Calculated properties

1. amorphous oxide with a metal composition of In:Ga:Zn = 3:1:2, In atom (bonded to 6 O; 3.36 Å from the defect) at an O vacancy holding two H (charge 0; as two H on metals; the missing O was bonded to 1 In and 2 Zn; nearest metals Zn at 2.0 Å, In at 2.0 Å, Zn at 2.3 Å, In at 3.2 Å and Ga at 3.5 Å): HSE06 on r2SCAN geometries (remark: such values missed their lab check, which had only other elements; a learned potential made the glass) quadrupole coupling C_Q of ¹¹⁵In -115 MHz
2. amorphous oxide with a metal composition of In:Ga:Zn = 1:4:1, O atom (neighbours Ga at 1.82 Å (which has 4 O), Zn at 1.93 Å (3 O), In at 2.11 Å (6 O)), defect-free, quenched sample 4, 1 eV broadening, energy scale calibrated to ZnO's measured peak: LAK with a full core hole on r2SCAN geometries (remark: such values missed their lab check; a learned potential made the glass) onset of the O K-edge absorption (where the cross-section reaches 0.25 Mb) 532.09 eV, centroid of the O K-edge absorption (over 528 to 548 eV) 538.27 eV, peak energy of the O K-edge absorption (1st of 3 peaks) 534.6 eV, peak energy of the O K-edge absorption (2nd of 3 peaks) 539.7 eV, peak energy of the O K-edge absorption (3rd of 3 peaks) 543.9 eV
3. Pd-doped (20$\bar{2}$1)[1$\bar{2}$10] symmetric tilt GB in hcp Ru, one solute atom per 0.72 nm²: RPBE (remark: only its sign in r2SCAN was checked against measurements) Rice-Wang change in the work of separation per solute atom (negative if embrittling) (solute left where the cleavage finds it) -0.54 eV
4. a-GaZnO (Ga:Zn = 5:1), Zn atom (bonded to 5 O at 1.94 to 2.43 Å), defect-free, quenched sample 5: r2SCAN with semicore states (remark: such values missed their lab check; a learned potential made the glass) quadrupole coupling C_Q of ⁶⁷Zn 21.1 MHz
5. amorphous oxide with a metal composition of In:Ga:Zn = 5:1:6, Ga atom (bonded to 4 O; 2.71 Å from the defect) at interstitial H (charge +1; as a hydroxyl; nearest metals In at 2.5 Å, In at 2.6 Å, In at 2.7 Å, Ga at 2.7 Å and Zn at 3.0 Å): r2SCAN (remark: not checked against measurements; a learned potential made the glass; without the cell's charged background, about 0.2 eV higher per unit of positive charge; with the core hole its sign may differ) initial-state Ga 1s binding-energy shift (relative to its element's mean in the defect-free film) -0.23 eV, initial-state Ga 1s binding-energy shift (relative to the same atom without the defect) 0.02 eV
6. Al8SbAs7 [F-43m], F on As's site, an ordered alloy, on the 24g site with 4 Al neighbours at a mean 2.47 Å: HSE06 distance from the F atom to its nearest neighbour, Al (charge +2) 1.88 Å, displacement of the F atom from the lattice site (charge +2) 1.07 Å, distance from the F atom to its nearest neighbour, Al (charge 0) 1.90 Å, displacement of the F atom from the lattice site (charge 0) 1.30 Å
7. otherwise H-covered Si(001)-2×1, with its top three layers of Ge, reaction B2H6(g) → BH3* + BH3(g) (dissociative adsorption) at the two atoms of one dimer (bare Ge and bare Ge), 2.36 nm² cell: RPBE//r2SCAN+rVV10 (remark: not checked against measurements) adsorption energy before reaction (negative if bound) 0.21 eV, reaction energy (from the separated reactants to the separated products) 1.21 eV, reaction energy (from the separated reactants to the separated products, at the best site found) 1.07 eV
8. corundum (Al$_2$O$_3$), point defect C$_\text{Al}$, net spin 0 μB at charge +1 and 1 μB at charge 0: HSE06 (remark: such energies were too low in their lab check) vertical emission energy if radiative (electron capture at charge +1) 1.54 eV, vertical photoionization energy (electron release from charge 0) 5.51 eV, vertical emission energy if radiative (hole capture at charge 0) 2.60 eV, vertical photoionization energy (hole release from charge +1) 6.58 eV
9. rutile GeO$_2$, point defect Ir$_\text{Ge}$, charge +1, spin 1, about D2h symmetry, nucleus: Ge with 6 O at 1.87 to 1.95 Å, 3.47 Å from the atom with the most spin, mean of 4 alike: DD-PBE0 on HSE06 geometries (remark: the isotropic part lacks core polarization) isotropic ⁷³Ge hyperfine coupling a 0.92 MHz, axial ⁷³Ge hyperfine coupling b (A∥ = a + 2b) -0.03 MHz
10. amorphous Al$_2$O$_3$/amorphous InGaZnO$_4$ heterostructure, In atom (bonded to 4 O at 2.11 to 2.21 Å; 2.6 Å from the defect's centre; 0.4 Å into the amorphous Al2O3 from the interface) at an O vacancy with added 2 F (charge 0; 2.3 Å into the amorphous Al2O3 from the interface) in a stack: HSE06 (remark: one small model of the interface) intrinsic-atomic-orbital (IAO) charge of In (ground state) 1.31 e
11. hydroxylated monoclinic HfO2(-111), with 2.3 terminal OH and 2.3 bridging OH per nm², F atom (bonded to Si) of intact adsorbed SiF2, coverage 0.76 per nm²: HSE06 ΔSCF on r2SCAN+rVV10 geometries (remark: not checked against measurements) core-level F 1s binding-energy shift (relative to F bonded to Si in gaseous SiF2) -2.06 eV
12. gaseous AlCl2(OMe), name: dichloro(methoxo)aluminium: binary-encounter-Bethe (BEB) theory on Hartree-Fock orbitals with an ωB97M-V threshold (remark: this method missed its lab check) peak total electron-impact ionization cross section 12.5 Å²
13. 2H-WS$_2$ [P6$_3$/mmc, hexagonal], N$_\text{S}$-Nb$_\text{W}$ complex, 2H polytype, at the measured lattice, charge 0: r2SCAN (remark: such values missed their lab check, which had only other elements) initial-state S 2p binding-energy shift from the perfect crystal (mean over 2 atoms 4.0 Å from the defect's centre) -0.14 eV, initial-state W 4f binding-energy shift from the perfect crystal (one atom 4.1 Å from the defect's centre) -0.11 eV
14. melt-quenched amorphous InGaZnO$_4$ (quench rate 270 K/ps), In atom (bonded to 7 O; 3.67 Å from the defect) at an O vacancy with one H 3.0 Å away (charge -1; as H on metal; the missing O was bonded to 1 In, 1 Ga and 1 Zn; the metals nearest to the vacant site are Zn at 1.6 Å, In at 2.0 Å, Ga at 2.5 Å, Zn at 3.1 Å and Zn at 3.5 Å): r2SCAN (remark: such values missed their lab check, which had only other elements; a learned potential made the glass; it may ionize in a larger cell; metals trap two of the electrons, and in HSE06 such forms are almost never as stable as charge +1; includes a lasting rearrangement of the glass; the sign means little, as η is near 1) quadrupole coupling C_Q of ¹¹⁵In 104 MHz, field-gradient asymmetry η 0.96
15. interstitial N at the coincidence interface of C54 TiSi2(001) with N-terminated TiN(111), one solute atom per 1.38 nm², matched at 7:19 surface cells, rotated by 4.2°, TiN strained by -3.1% and -3.6%, with a the shortest axis and c the longest: r2SCAN (remark: not checked against measurements; an idealized interface, with no sites tried inside the TiN; may depend strongly on the coverage; the host has moments that may be an artifact; the conductor would break within itself first; the fracture surfaces are metastable) free-surface segregation energy from an interstitial site in bulk TiSi2 (negative if bound) (solute on the TiSi2 fracture surface) -2.76 eV
16. amorphous In-Ga-Zn oxide (In:Ga:Zn = 4:1:1), Ga atom (neighbours O at 1.80, 1.85 and 1.89 Å; H at 1.64 Å; nearest metal In at 3.36 Å; 1.64 Å from the defect) at interstitial H (charge -1; as H on metal; nearest metals Ga at 1.6 Å, In at 2.0 Å, In at 3.1 Å, In at 3.3 Å and In at 3.4 Å): r2SCAN (remark: such values missed their lab check; a learned potential made the glass; usually not the lowest form at this charge; includes a lasting rearrangement of the glass; the sign means little, as η is near 1) quadrupole coupling C_Q of ⁷¹Ga 11.8 MHz, field-gradient asymmetry η 0.97